DFT results

compound	space group	case	theory	remark	result
OH⁻-mediated Si–N bond breaking in the Si(NH2)2(OH)-N(SiH3)2 cluster model of silicon nitride in water	-	plus 3 explicit H2O, etchant conc. 1 M, proceeding associatively	ωB97M-V/SMD//B3LYP-D4	this method missed its lab check; ωB97M-V's Si-N barriers are far below those from measured etch rates	contribution of the gas-phase electronic energy to Δ‡G at T = 25 °C 38.6 kJ mol⁻¹; solvation part of ΔG_act (continuum model, T = 25 °C) 18.2 kJ mol⁻¹; ZPE correction to the activation free energy at 25 °C -2.8 kJ mol⁻¹; ΔH_therm contribution to ΔG‡(25 °C) -3.3 kJ mol⁻¹; entropic component of the activation free energy (−TΔS, 25 °C) 8.0 kJ mol⁻¹
N at the coincidence interface between Ir(111) and N-terminated TiN(111)	-	Γ = 1/1.02 atoms/nm², 16:13 interface supercell, twisted by 13.9°, TiN lattice strained 0.8% and 0.8%	DFT-r2SCAN	this method missed its lab check; an idealized interface, with no sites tried inside the TiN	Rice-Wang change in work of separation per solute atom, solute on the TiN fracture surface (negative if embrittling) -0.39 eV; solute-induced change in the work of separation per unit area, with the solute left on the TiN fracture surface -0.06 J m⁻²
the gas-phase dissociation BeF2⁻ → BeF + F⁻	-	-	ωB97M-V//ωB97X-D3(BJ)	not checked against measurements; the ion is at best metastable	dissociation energy D_0 3.77 eV
HCl on the α-cristobalite SiO2(101) facet with 4.9 NH2 moieties per nm²	-	coverage 0.61 per nm², reacted: split into Cl (unbound) and H (on N), 1 Cl-H bond opened	r2SCAN+rVV10	not checked against measurements; the surface is metastable, as it has a lower form; other products may be lower	E_ads for reactive adsorption from the gas phase (negative if exothermic) -0.78 eV
rutile TiO2 supercell (8 formula units) with 1 Al and 1 Ta substituting for Ti atoms	-	(001) film, biaxial strain ε = 0%, minimum-energy configuration among those sampled, Cm space group, ideal rutile coordinates with a ≤ b	r2SCAN+rVV10	not checked against measurements; undoped rutile TiO2 comes out much too soft; includes local shifts around the defects	mean Ti polar displacement ⟨ua⟩ 0.020 angstrom; average polar displacement of Ti along b 0.020 angstrom; site-averaged Ti polar displacement δc 0.033 angstrom
the gas-phase dissociation n-C3F7⁻ → C2F4 + CF3⁻	-	parent molecule: heptafluoropropyl radical	ωB97M-V//ωB97X-D3(BJ)	not checked against measurements	dissociation energy D_0 2.00 eV
amorphous InGaZnO4 with 6.9 OH groups/nm²	-	Al atom (in C2H6Al; bonded to 2 C, and to 2 O of the surface) of reacted AlMe3 (split into C2H6Al (on O) and CH3 (on Ga)), at a coverage of 0.86/nm²	r2SCAN on r2SCAN+rVV10 geometries	one small patch, and a learned potential made the glass; the surface is metastable, as it has a lower form; other products may be lower	ground-state Bader charge of Al 2.37 e; final-state partial charge on Al from Bader analysis, including the charge of the core hole 2.59 e; ΔN_Bader of the adsorbate (core-hole state minus ground state, overestimates charge transfer) 0.27
a-InGaZnO (In:Ga:Zn = 3:1:2)	-	O atom (bonded to 1 Ga and 3 Zn at 1.97 to 2.03 Å), no defects, quench #3	HSE06 on r2SCAN geometries	such values missed their lab check; a learned potential made the glass	¹⁷O quadrupole coupling constant (C_Q) -2.70 MHz
zircon-type HfSiO4	-	pair made of hydrogen at an interstitial site and a substitutional boron impurity at the silicon site (H_i–B_Si), charge 0, C1 symmetry, local vibrational mode: the 4th highest of 4, shared by the defect's B and H, in a phonon gap	DFT-r2SCAN	its lab check passed, but had no case like this	¹¹B→¹⁰B isotope shift of the harmonic frequency for the defect's B atom 15.5 cm^-1
an isolated pair of neutral Ti and As atoms	-	lowest electronic state found, the interaction energy over the bare nuclei's repulsion	scalar-relativistic r2SCAN	not checked against measurements	screening function of the repulsive pair potential at 0.25 Å 0.188; screening function of the repulsive pair potential at 0.3 Å 0.147; screening function of the repulsive pair potential at 0.35 Å 0.118; screening function of the repulsive pair potential at 0.4 Å 0.0959; screening function of the repulsive pair potential at 0.45 Å 0.0754; screening function of the repulsive pair potential at 0.5 Å 0.0597
bare Ru(0001)	-	C atom (bonded to 2 H and 2 C; one of 2 alike) of intact adsorbed (benzene)(1,3-cyclohexadiene)ruthenium, coverage 0.99 per nm²	PBEsol ΔSCF on r2SCAN+rVV10 geometries	not checked against measurements; partly dissociated, with a bond stretched by over 18%; at best metastable, as a reacted form is lower; the hole is probably overscreened in this small cell; a charge-transfer final state, so the main line may lie higher	core-level C 1s binding-energy shift (relative to C bonded to 2 H and 2 C in gaseous Ru(C6H6)(chd), after adding the adsorbate-free surface's work function) 0.29 eV
SiClCH3 on Ni-terminated δ-Ni2Si(100), axes b < a < c	-	-	rev-vdW-DF2	this method missed its lab check; some starts fell apart, so it may be short-lived	formation energy referenced to gas-phase CH4, SiH4, HCl and H2 -1.92 eV
nitrogen interstitial at the Σ75 asymmetric grain boundary (3 -4 0)/(2 -11 10) in face-centered cubic copper, misorientation angle 52.2°	-	stability rank 3 (of 90 sites, from the most stable down) by ML interatomic potential, 1.04 solute atoms per nm² of area	LAK + Landauer transport	the same calculation in r2SCAN missed its lab check on pure metals' clean boundaries; may depend on the cell's size; may not be converged	solute-induced increase in specific grain boundary resistance 0.1 fΩ m²; resistance–area product (RA) 0.301 fΩ m²; mean electron reflectance 26.0 %; Landauer conductance per unit cross-sectional area 0.8630 ×10¹⁵ S/m²
gas-phase reaction SeI2 + H2O → SeI(OH) + HI	-	-	ωB97M(2)//PBE0-D3(BJ)	not checked against measurements; the barrier from the reactants' complex may be much higher	Δ‡H (one step, 298 K, from separated reactants) 127.0 kJ mol⁻¹
YAuAl	No. 62	at the r2SCAN equilibrium geometry, lattice constants ordered b < a < c	DFT-PBEsol	-	specific Sharvin conductance, (111) plane 0.474 ×10¹⁵ S/m²
acetic acid adsorbed on amorphous HfO2 with 6.7 F per nm²	-	non-dissociative adsorption, θ = 0.84 nm⁻²	r2SCAN+rVV10	one small patch, and a learned potential made the glass; the surface is metastable, as it has a lower form; at best metastable, as a reacted form is lower in r2SCAN+rVV10; a bond of the surface opens	closest bonding distance of adsorbate O to surface Hf 2.13 angstrom; shortest O-H···F hydrogen bond length, from adsorbate H to acceptor F 1.56 angstrom; largest change in carbon-oxygen bond length on adsorption -0.057 angstrom; largest change in oxygen-hydrogen bond length on adsorption 0.034 angstrom; largest Δd(C-C) on adsorption -0.016 angstrom
c-In2O3	-	pair made of an oxygen vacancy and a substitutional chlorine impurity at the oxygen site (VO–ClO), in the lowest-energy configuration along its migration path	DFT-PBEsol	a rival form or path lies close; not checked against measurements	ΔV_rel (q = +3, EF = EV) 16.0 Å3; defect relaxation volume in charge state +3 at EF = E_CBM 31.9 Å3
P42/nmc tetragonal ZrO2:(La,F), La on 12.5% of cation sites, F on 6.25% of anion sites	-	zero stress, one Zr28La4O60F4 special quasirandom structure (SQS)	r2SCAN+rVV10	the tetragonal cell is distorted, and is tetragonal only on average	average Bader charge of La 2.17 e; average Bader charge of Zr 2.69 e; average Bader charge of F -0.81 e; average Bader charge of O -1.35 e
uncharged aqueous species [NbOF3(H2O)2]	-	six-coordinate, distorted octahedral, singlet spin state	ωB97M-V/SMD//B3LYP-D4 with no outer waters	-	IAO-derived charge on the niobium atom 1.97 e; average intrinsic atomic orbital (IAO) charge per F ligand -0.54 e; average net charge per water ligand from IAO population analysis 0.16 e; IAO partial charge on the oxo oxygen -0.66 e; highest IAO charge on any H atom 0.449 e
diamond (C)	-	substitutional oxygen (OC), S = 1/2 center, net charge +1, symmetry ~C3v	PBEsol on HSE06 geometries	-	total net spin on carbon atoms 0.91 electrons; total net spin on oxygen atoms 0.09 electrons
Ta	No. 229	constant hydrostatic P = −2 GPa, (112)[-1-11] shear, other σij relaxed, stress and strain referenced to the state under P alone	DFT-r2SCAN	not checked against measurements; approximate; only a few wavevectors were tested	soft-phonon-limited theoretical strength (true stress) 5.79 GPa; engineering shear strain at the onset of instability 15.9 %
amorphous indium zinc oxide with an atomic In:Zn ratio of 1:2	-	O atom (bonded to 1 In and 3 Zn at 1.98 to 2.24 Å), no defects, quench #2	DFT-r2SCAN	such values missed their lab check; a learned potential made the glass	¹⁷O quadrupole coupling constant (C_Q) 1.30 MHz; electric-field-gradient (EFG) asymmetry η 0.57
gas-phase DEA channel MoF5(SH) + e⁻ → MoF5⁻ + SH	-	-	r2SCAN-D4//ωB97X-D3(BJ)	not checked against measurements	thermodynamic threshold (T = 0 K) -1.22 eV
a-InGaZnO (In:Ga:Zn = 5:1:3)	-	O atom (bonded to 2 In and 2 Zn; 3.78 Å from the defect) at an O vacancy (charge 0; the missing O was bonded to 1 Ga and 2 Zn; nearest metals Ga at 1.6 Å, Zn at 1.7 Å, Zn at 1.7 Å, Zn at 3.0 Å and Zn at 3.2 Å)	HSE06 on r2SCAN geometries	such values missed their lab check; a learned potential made the glass	¹⁷O quadrupole coupling constant (C_Q) 1.09 MHz
one Ag atom on freestanding single-layer h-BN with an isolated B monovacancy	-	-	HSE06+rVV10 on r2SCAN+rVV10 geometries	the same calculation in r2SCAN+rVV10 missed its lab check	E_sheet + E_free atom − E_sheet+atom at the most stable site 3.63 eV; transition-state energy for penetration relative to the free atom -2.24 eV; ΔE at the most stable site, relative to an adatom on the defect-free sheet -3.45 eV; ΔETS for passing through the sheet (ref. adatom on pristine sheet) -2.06 eV
fcc Cu(111) / 1 atomic plane of hcp Ti(0001) / fcc Cu(111) junction	-	bottom-up layer order, 4:3:4 surface meshes in the common cell, largest strain 0.4%, in-plane misorientation of close-packed rows 30° between layers 1 and 2 and 30° between layers 2 and 3, twinned electrodes	r2SCAN + Landauer transport	this method missed its lab check on sharp joins of pure metals; an idealized interface; a layer is distorted or partly rebuilt	RA of the spin-up channel alone 2.33 fΩ m²; RA of the spin-down channel alone 2.89 fΩ m²
amorphous indium gallium oxide with an atomic In:Ga ratio of 3:1	-	O vacancy (charge +1; the missing O was bonded to 2 In and 1 Ga; nearest metals Ga at 1.8 Å, In at 2.1 Å, In at 2.7 Å, In at 2.9 Å and In at 3.7 Å)	HSE06 on r2SCAN geometries	not checked against measurements; a learned potential made the glass; this form is never the stable one in HSE06	rms EPR linewidth ΔB_rms (whole pattern, In, Ga and H hyperfine structure) 81.5 mT; standard deviation of the full EPR spectrum due to In, Ga and H hyperfine splittings excluding the largest-contributing nucleus 38.5 mT; normalized participation ratio of the spin density (~180-atom cell) 0.035
Hf(NMe2)4 adsorbed on bare hexagonal La2O3(0001)	-	coverage 0.83 per nm², intact	HSE06-D3//r2SCAN+rVV10	not checked against measurements	adsorption energy E_ads (negative = exothermic) -3.09 eV
gaseous InFBr	-	name: bromofluoroindium	ωB97M-V without VV10//ωB97X-D3(BJ)	not checked against measurements	static isotropic electronic polarizability α_iso 9.35 Å3
tantalum-doped SnO2 (space group P42/mnm) with 4.17% of the tin substituted (1.1×10²¹ dopant atoms/cm³)	-	without spin-orbit coupling, periodic arrangement of neutral dopant atoms, undoped bulk r2SCAN cell dimensions	TASK on r2SCAN geometries	not checked against measurements	mean energy of the second-lowest Ta d level in the conduction band (above the valence band edge) 5.12 eV; bottom of the second-lowest Ta d level in the conduction band (above the valence band edge) 4.69 eV; top of the second-lowest Ta d level in the conduction band (above the valence band edge) 5.32 eV; filling of the second-lowest Ta d level in the conduction band 0.0 %; share on Ta of the second-lowest Ta d level in the conduction band 62 %
tetragonal (P42/nmc) HfO2 with Al on 6.25% of the cation sites, Ce on 3.12% of the cation sites and compensating vacancies on 1.56% of the O sites	-	stress-free, one quasi-random Hf29Al2CeO63 cell	DFT-HSE06	not checked against measurements; the tetragonal cell is distorted, and is tetragonal only on average	pseudocubic lattice parameter, shortest axis 5.063 angstrom; intermediate pseudocubic lattice constant 5.085 angstrom; maximum pseudocubic lattice parameter 5.208 angstrom
interstitial Li in a bond-switching model of normal-density amorphous SiO2	-	charge: +1, configurational average over supercells	PBEsol on r2SCAN geometries	not checked against measurements; the glass is a bond-switching model	overall barrier to travel 10 Å from the most stable position 0.60 eV